LAK on r2SCAN geometries predicts that a Zn atom (neighbours O at 1.86, 1.96 and 1.98 Å; nearest metal Zn at 2.87 Å; 2.13 Å from the defect) at an O vacancy (charge +1; the missing O was bonded to 1 In, 1 Ga and 1 Zn; nearest metals In at 1.8 Å, Zn at 2.1 Å, Ga at 2.8 Å, In at 3.0 Å and Ga at 3.3 Å) in InGaZnO4 in a low-density amorphous state at 5.24 g/cm³ (remark: a learned potential made the glass; this form is never the stable one in HSE06) has a net s spin on the atom (in its PAW sphere) of 0.000 electrons, a net p spin on the atom (in its PAW sphere) of 0.004 electrons and a net d spin on the atom (in its PAW sphere) of 0.009 electrons.